First-principles data

r2SCAN+rVV10 predicts that NaBr·H2O (Pmma) has a convex hull distance ΔE_hull of 6 meV/atom, a cohesive energy of 3.38 eV per atom and a crystal density of 2.60 g cm⁻³.
r2SCAN gives Ba8In2P (C2/m) a Fermi-level density of states of 0.31 per eV per atom.
r2SCAN shifted to the HSE06 gap gives Na2BeSiO4 (P21/c) a long-wavelength index of refraction of 1.56, an ε_inf of 2.43, a real part of the complex refractive index at 589 nm of 1.57, a long-wavelength birefringence of 0.006, a Δn(589 nm) of 0.006 and an Abbe number of 73.
r2SCAN+U predicts that Li3Mn2(HP2O7)(P2O7) (P1) has a shortest H–O distance of 1.10 Å, a shortest P–O distance of 1.50 Å, a shortest Li–O distance of 1.91 Å and a shortest Mn–O distance of 2.10 Å.
r2SCAN gives Sc5Au2Si2 (Cmce) a spectral reflectance R(λ) at 450 nm of 42 %, a spectral reflectance R(λ) at 550 nm of 48 %, a spectral reflectance R(λ) at 633 nm of 51 % and a spectral reflectance R(λ) at 650 nm of 50 %.
r2SCAN shifted to the HSE06 gap gives strontium hexagallate magnetoplumbite a long-wavelength index of refraction of 1.89, an ε_inf of 3.57, a real part of the complex refractive index at 589 nm of 1.92, a long-wavelength birefringence of 0.013, a Δn(589 nm) of 0.011 and an Abbe number of 44.
r2SCAN gives Y3RhPt2Zn2Sn (Amm2) a real part of the dielectric constant at a wavelength of 633 nm of -0.44 and an absorptive part ε2 of the complex permittivity for 633 nm light of 13.
r2SCAN predicts that Pd2Ga3 (P-3m1) has a Fermi-level density of states of 0.28 per eV per atom.
r2SCAN predicts that CeCr2Al20 (Fd-3m) has an average Bader volume of Ce of 20.6 Å³, an average Bader volume of Cr of 18.9 Å³ and an average Bader volume of Al of 15.7 Å³.
HSE06 predicts that AgCrTe2 (R3m) has a conduction-band effective mass of 0.91 m_0.
r2SCAN gives MnPtAl (P63/mmc) an unsigned quadrupole coupling constant (QCC) of Al of 11.3 MHz and a frequency of the uppermost Al NQR line of 3.40 MHz.
r2SCAN predicts that Zr6ZnIn (P4/mmm) has a volume of 21.4 Å3/atom.
r2SCAN+rVV10 gives Sr2AlSnTe5 (Cmc21) a formation energy per atom of -1.09 eV per atom.
r2SCAN+U predicts that CoCr(PO4)2 (P21/m) has a C11 of 163 GPa, a C12 of 21.9 GPa, a C13 of 64.0 GPa, a C22 of 155 GPa, a C23 of 11.9 GPa and a C33 of 191 GPa.
HSE06 gives InAlS2 (C2/m) a computed Eg (with SOC) of 0.00 eV.
r2SCAN + spin-orbit coupling gives C7H8N4 (P21212) a spin splitting ΔEVB of 0.00 meV and a conduction-electron spin splitting of 0.00 meV.